DFT results

According to DFT-PBEsol, a sheet of ordered W0.5Mo0.5Te2 has an ionisation energy of 4.85 eV.

At the PBE+D3 level, a sheet of TeI (-1.5% in-plane biaxial strain) shows an ionisation energy of 5.02 eV.

According to HSE03, a sheet of WTe2 has an ionisation energy of 4.93 eV.

At the DFT-PBE level, a sheet of NiClI (-1.2% in-plane biaxial strain) (remark: doubtful) shows an ionisation energy of 4.54 eV.

According to PBE0@PBE, a sheet of GeSb2SeTe3 (-1% uniaxial strain along a shortest lattice vector) (remark: doubtful: the step to a band edge, which was taken from another method's bands, may not hold here) has an ionisation energy of 6.37 eV.

At the DFT-PBEsol level, a sheet of GeSb2Se4 (remark: doubtful) shows an ionisation energy of 5.55 eV.

According to DFT-PBEsol, a sheet of ordered Cd0.5Zn0.5F2 (+1.2% uniaxial strain along the shortest lattice vector) has an ionisation energy of 8.75 eV.

According to vdW-DF-cx, a sheet of ordered W0.5Mo0.5S2 (uniaxial strain of +2% in the sheet plane, transverse to the shortest primitive vector, no Poisson relaxation) has an ionisation energy of 5.87 eV.

According to DFT-HSE06, a sheet of PbO has an ionisation energy of 5.27 eV.

According to WC, a sheet of HfSn2S4Se2 (remark: doubtful) has an ionisation energy of 6.40 eV.

At the DFT-PBEsol level, a sheet of GeC (-0.8% uniaxial strain along a shortest lattice vector) shows an ionisation energy of 4.92 eV.

According to BLYP, a sheet of BiSbS3 has an ionisation energy of 5.99 eV.

According to DFT-PBEsol, a sheet of PtS2 (using the PtSe2 cell parameters) has an ionisation energy of 6.22 eV.

According to DFT-PBE, a sheet of Sn2Ge2P2IBr (-0.75% in-plane biaxial strain) (remark: doubtful) has an ionisation energy of 5.14 eV.

At the DFT-PBE level, a sheet of NaNbCl6 shows an ionisation energy of 7.68 eV.

According to DFT-PBE, a sheet of CdBiO2Cl has an ionisation energy of 6.83 eV.

At the PBE+D2 level, a sheet of ZrMo2O8 (+0.5% biaxial strain in its plane) shows an ionisation energy of 8.78 eV.

According to DFT-PBEsol, a sheet of InSb3Te6 (remark: doubtful) has an ionisation energy of 5.17 eV.

According to r2SCAN+rVV10, a sheet of HgGeCl6 has an ionisation energy of 7.81 eV.

According to RPBE, a sheet of MnBi2Te4 (+2% in-plane biaxial strain) has an ionisation energy of 4.85 eV.

At the DFT (LDA) level, a sheet of Mn2AsPS6 (+1.5% biaxial strain in its plane) shows an ionisation energy of 5.39 eV.

According to DFT-PBE, a sheet of ZrTiSnS6 has an ionisation energy of 6.33 eV.

At the HSE06@PBE level, a sheet of GaS (uniaxial strain of +1% in the sheet plane, transverse to the shortest primitive vector, no Poisson relaxation) shows an ionisation energy of 6.77 eV.

At the PBE+SOC level, a sheet of InGaSe2 (remark: doubtful) shows an ionisation energy of 5.69 eV.